Simulation summary

We ran r2SCAN+rVV10 on a substrate-free HfO2 film 3 cation layers thick, cut parallel to the (110) plane of the non-polar Pbcn crystal (indices based on a 4.9 × 5.7 × 5.2 Å unit cell, bare surfaces) (remark: not checked against measurements) and found that its mean cation Bader charge in cation layer 1 (counted from the surface, mean of both faces) is 2.61 e and its mean cation Bader charge in cation layer 2 (counted from the surface, mean of both faces) is 2.66 e. We ran ωB97M-V//PBE0-D3(BJ) on the gas-phase reaction In(iPr-fmd)3 + HF → InF(iPr-fmd)2 + HiPr-fmd (iPr-fmd: N,N'-diisopropylformamidinato) (remark: not checked against measurements) and found that its reaction enthalpy at 298 K is 9.5 kJ/mol, its Gibbs energy of reaction at 298 K and 1 bar is -19 kJ/mol, its Gibbs energy of reaction at 500 K and 1 bar is -39 kJ/mol and its Gibbs energy of reaction at 700 K and 1 bar is -59 kJ/mol.